Simulation summary

CuY₂PO₂ (P6₃/mmc) | DFT-r2SCAN | average volume per atom 15.3 Å³ per atom